Computed values

Au6LiAg (Cmmm) by optB88-vdW (remark: doubtful: it includes the strain energy of another functional's geometry) -> mixing energy relative to Au3Ag and Au3Li in the I4/mmm structure 5.773 meV/atom